Calculated properties

(101) face of α-cristobalite (SiO$_{2}$) bearing 4.9 single silanols (≡Si–OH) per square nanometre, reaction O-GeH3* + NH3 → O-GeH2(NH2)* + H2 (co-reactant's ligand exchange; following O-H* + Ge2H6 → O-GeH3* + GeH4; the grafted Ge is bonded to one O of the surface; GeH3 = germyl), 1.63 nm² supercell; r²SCAN+rVV10; computed band gap of the thin slab before the reaction step (surface states included) 6.47 eV; computed thin-slab band gap with surface states for the activated complex 5.57 eV; computed band gap of the thin slab after the reaction step (surface states included, any gas-phase product removed) 6.24 eV